Simulation summary

[hybrid DFT (HSE06)] monoclinic HfO2 (P21/c), interstitial Co, charge +1, spin 1, about Ci symmetry, nucleus: Hf with 7 O at 2.03 to 2.27 Å, 4.7 Å from the atom with the most spin, mean of 2 alike (remark: hardly checked against measurements for such a metal; the isotropic part lacks core polarization): ¹⁷⁷Hf isotropic hyperfine parameter a_iso = 1.23 MHz, dipolar ¹⁷⁷Hf hyperfine coupling constant T (A∥ = a_iso + 2T) = 0.16 MHz